DFT results

| formula | symmetry | functional | magnetic moment [μB/atom] |
|---|---|---|---|
| CuBe₂AlS₄ | Pc | PBE | 0.00 |